compound; system; method; remark; result
clean monoclinic HfO2(-111) slab; "C atom (bonded to H and 2 C; one of 5 alike) of intact adsorbed aniline, coverage 0.76 per nm²"; PBEsol ΔSCF on r²SCAN+rVV10 geometries; not checked against measurements; C 1s core-level shift (CLS) vs. C bonded to H and 2 C in gas-phase aniline, averaged over 5 such atoms 0.03 eV
α-cristobalite SiO2(101) with 4.9 single silanols per nm²; "C atom (in C4H10AlO3; bonded to 2 H, O and C) of the adsorbed product of the step O-AlEt2* + O3 → O-AlEt(OOOEt)* (earlier: AlEt3 monomer binds at O-H and loses Et as C2H6), coverage 0.61 per nm²"; HSE06 ΔSCF on r²SCAN+rVV10 geometries; "not checked against measurements; the product may have lower forms"; C 1s BE shift from gas-phase Et3Al (reference atom: C bonded to 3 H and C) 1.09 eV